Simulation summary

crystal  space group  case  method  remark  result
Pd7SeTe8  Cm  far pair  r2SCAN-L  -  average DOS within approximately ±0.4 eV of the Fermi level 0.574 states/eV per atom
C2 La3 Si2  I4/mmm, #139  -  r²SCAN  -  lattice parameter a 3.882 angstrom; cell length c 20.12 angstrom; density 5.442 g/cm3; mean nearest-neighbor separation 2.257 angstrom; shortest nearest-neighbor distance 1.820 angstrom
In2 La1 Pd3  P63/mmc, #194  -  HSE  -  elastic modulus C33 119.7 GPa; elastic modulus C44 29.91 GPa; Poisson's ratio (Hill) 0.349
Cu1 Ge2 La1(001) slab  Cmcm, #63  t_film = 8.4 Å  r²SCAN  -  average DOS within approximately ±0.2 eV of the Fermi level 0.427 states/eV per atom
GeSi2  P2/m  neutral Ge vacancy (site 1 of 2), 48-atom cell, Ge-rich  GGA-PBEsol  -  formation enthalpy 3.23 eV
2H-niobium diselenide  P63/mmc, #194  Mg at the Nb position, 1 out of 8  r2SCAN+D3(BJ)  -  substitution energy 1.73 eV
C2 N2 Nb3 Ti1  I4/mmm, #139  -  OFR2  doubtful: it includes the strain energy of another functional's geometry  formation energy from the elements -1.13 eV per atom
Ag3AsS4 (silver thioarsenate)  Pmn21, #31  Re at the As position, 1 out of 4  HSE  -  lattice parameter a 7.931 angstrom; unit cell dimension b 6.984 angstrom; cell length c 6.677 angstrom; mean distance between the dopant and its 4 nearest neighbours 2.218 angstrom; atomic volume change ΔΩ/Ω0 0.241 %
Hf4 Ru5 Y1(110) slab  P4/mmm, #123  t_film = 9.1 Å  r²SCAN  -  work function φ 4.23 eV
Ga1 In1 Se1 Te1  P3m1, #156  two-dimensional structure, thickness 1 layer  HSE06+D3  -  computed lowest direct bandgap 1.235 eV
La2 Mg1 Sn9  P4/mmm, #123  neutral La vacancy, simulation box of 24 atoms  HSE  -  average DOS within approximately ±0.4 eV of the Fermi level 0.433 states/eV per atom
Rh3Pd  I4/mmm  (100) surface, 7.6 Å film  r²SCAN  -  mean nearest-neighbor separation 2.649 angstrom; slab thickness between the outermost nuclei 5.860 angstrom; shortest nearest-neighbor distance 2.627 angstrom